{"formula": "MgCd3Te4", "sg": "P-43m, No. 215", "xc": "r2SCAN+rVV10, harmonic", "1D u_rms(Te) at 298 K (r2SCAN+rVV10) [angstrom]": 0.132}
{"formula": "Os4Te3Se5", "sg": "R3, No. 146", "case": "element: Te", "xc": "r2SCAN+rVV10, harmonic", "1D u_rms(Te) at 298 K (r2SCAN+rVV10) [angstrom]": 0.053}
{"formula": "Hf2TeSe", "sg": "P-6m2, No. 187", "case": "element: Te", "xc": "r2SCAN+rVV10, harmonic", "1D u_rms(Te) at 298 K (r2SCAN+rVV10) [angstrom]": 0.062}
{"formula": "Os3P3Te2Se", "sg": "P2_1/c, No. 14", "case": "element: Te", "xc": "r2SCAN+rVV10, harmonic", "1D u_rms(Te) at 298 K (r2SCAN+rVV10) [angstrom]": 0.054}
{"formula": "Cd4Te3Se", "sg": "P-43m, No. 215", "xc": "r2SCAN+rVV10, harmonic", "1D u_rms(Te) at 298 K (r2SCAN+rVV10) [angstrom]": 0.133}